| Compound | Symmetry | Theory | Shortest C–neighbor distance in the first coordination shell [Å] | Longest C bond length in the first coordination shell [Å] |
|---|---|---|---|---|
| SnCO₄ | No. 9 | GGA-PBEsol | 1.370 | 1.432 |
| GeSi3C4 | Cm | GGA-PBE | 1.522 | 1.925 |
| Ta2NbMoC4 | Cm | GGA-PBE | 2.190 | 2.311 |
| Si2CGe | Cm | GGA-PBE | 1.916 | 2.017 |
| Nb₃WC₂ | No. 8 | r²SCAN | 2.138 | 2.204 |
| Ta₃Nb₂C₅ | No. 12 | r²SCAN | 2.213 | 2.263 |
| Ge₂CO₆ | No. 5 | GGA-PBEsol | 1.396 | 1.397 |
| TaNb2CN2 | C2/m | GGA-PBE | 2.188 | 2.205 |
| CoAuC₂Se₂ | No. 7 | GGA-PBE | 1.952 | 2.222 |
| Ta₂WC₃ | No. 12 | GGA-PBEsol | 2.191 | 2.222 |